| crystal | space group | case | functional | remark | result |
|---|---|---|---|---|---|
| Ba3Si4B4O17 | P-1 | - | r2SCAN meta-GGA | - | magnetic moment 0.0 Bohr magnetons per atom |
| SnLa2Ge2 | P4/mbm | - | DFT (PBEsol) | - | mass per unit volume 7.05 g/cm3; electronic density of states at the Fermi level N(EF) 0.48 per eV per atom |
| SnNF | P4/nmm | - | r2SCAN meta-GGA | - | formation enthalpy -1.0 eV atom⁻¹ |
| K3MnH5 | I4/mcm | - | r2SCAN meta-GGA | - | magnetic moment 0.0 Bohr magnetons per atom |
| SnPt2Lu | P63/mmc | - | r2SCAN meta-GGA | - | formation enthalpy -1.1 eV atom⁻¹ |
| Ag5(HF2)2F8 | C2/m | - | r2SCAN meta-GGA | - | mass per unit volume 5.20 g/cm3; formation energy with respect to competing phases 46 meV/atom; atomisation energy per atom 2.91 eV atom⁻¹ |
| FeYSi2 | Cmcm | NSP calculation | r2SCAN meta-GGA | - | K0 129 GPa |
| ZrRb2Br4Cl2 | I4/mmm | - | evGW0 | - | calculated VBM–CBM gap 5.6 eV |
| Cu3Ba4SbO12 | R-3m | - | r2SCAN meta-GGA | - | magnetic moment 0.0 Bohr magnetons per atom |
| LiSi2BO6 | P1 | - | DFT (PBEsol) | - | formation enthalpy -2.7 eV atom⁻¹ |
| Re2Te3S | P-1 | - | r2SCAN+rVV10 | - | mass per unit volume 8.99 g/cm3; atomisation energy per atom 4.60 eV atom⁻¹ |
| Ba5Mo2Tc2O15 | P63mc | - | r2SCAN+U | the magnetic order is undecided | magnetic moment 0.0 Bohr magnetons per atom |